Computed values

* ZnSiO2(OH)2 [C2], (010) surface: r2SCAN+D4 (remark: may be polar) specific surface energy 0.77 J m⁻²
* Al₂Fe₆HfZr₃ [R3m]: r2SCAN average vacancy-set energy 2.80 eV
* CuInGeSe4 [I-4]: r2SCAN+rVV10 total magnetic moment per atom 0.00 μ_B/atom
* Al₂NiRh (3 3 1) surface [Fm3̄m], no spin: r2SCAN+rVV10 specific surface energy 2.10 J m⁻²
* BaSn₁₂Te₁₃ [R3̄]: r2SCAN+rVV10 G 27 GPa, modulus of elasticity in tension 66 GPa
* Ge₃InPt₄ [Cmc2₁]: r2SCAN formation energy per atom -0.51 eV per atom
* AuBi₁₂O₂₈Ta₃ [P1]: HSE06 atomic volume 15.0 A^3/atom
* LiNi₃Sn₂ [Pnnm]: r2SCAN G 50 GPa, modulus of elasticity in tension 133 GPa
* Cu₃O₄Y [Pm3̄n]: r2SCAN G 53 GPa, modulus of elasticity in tension 145 GPa
* Be₂InNb₆O₁₁ [P3̄m1]: r2SCAN G 32 GPa, modulus of elasticity in tension 83 GPa
* O₇Se₂Tl₂ (3 1 0) surface [C2/c]: r2SCAN+rVV10 specific surface energy 0.28 J m⁻²
* Rb₂Se₃Te [P2₁/c]: r2SCAN+rVV10 average surface energy of the equilibrium crystal shape 0.23 J m⁻², dominant facet family's share of the equilibrium crystal shape (ECS) area 28 %, flatness of the equilibrium crystal habit 1.02, elongation of the equilibrium crystal shape 1.3, equilibrium morphology sphericity 0.92, 5 nm particle formation energy -0.759 eV per atom
* SeTeW (101̄7) surface [R3m]: r2SCAN+rVV10 (remark: may be polar) specific surface energy 0.74 J m⁻²
* K₄S₂₁Sc₁₄ [C2/m]: r2SCAN formation energy per atom -2.12 eV per atom
* MgZnSbN3 [Cmc21]: r2SCAN+rVV10 formation energy per atom -0.28 eV per atom
* HfCo2Si2 [I4/mmm], (103) surface, no spin: r2SCAN specific surface energy 2.15 J m⁻²